| compound | space group | method | formation energy [eV/atom] |
|---|---|---|---|
| Sc6RuTeSe | P-6 | MS-B86bl | -0.77 |